DFT results

Task: estimate the DFT (PBEsol) result for Rb3NbO8 in I-42m.
Answer: E_f -1.50 eV per atom

Task: estimate the DFT (LDA) result for Na3YCl6 (sodium yttrium chloride) in R-3.
Answer: calculated bandgap energy 5.09 eV